DFT results

Calculations on a substitutional rhodium impurity at the indium site (RhIn) in indium gallium zinc oxide (R3m, no. 160) (ordered model, charge q = 0) with DFT-PBEsol yield a d_Rh–O (6 nearest O) of 2.07 Å and a Rh–O bond-stretching force constant (6 nearest O neighbours) of 6.4 eV/Å².